Calculated properties

compound & space group & case & theory & result & lab value \\
\hline
orthorhombic Bi2Se3 & Pnma & +2.25% shear strain between [010] and [001] & HSE & calculated smallest valence-to-conduction band gap at the same k-point 1.513 eV & unstrained Bi2Se3 (tetradymite, R-3m): band gap 0.27 eV (298 K) \\
Pd6AlPb & Amm2 & - & GGA-PBEsol & average DOS within approximately ±0.4 eV of the Fermi level 0.652 states/eV per atom & - \\
chromium monosilicide (CrSi) & Pm-3m & - & HSE & magnetization M 1.01 μB per atom & - \\
LaSn2BiO6 & R-3 & uniaxial strain ε = +0.5% along [11-20] & PET-OMAD-S (machine-learned potential) & strain energy -0.029 meV/atom; uniaxial stress (+ tensile, − compressive) 0.116 GPa & - \\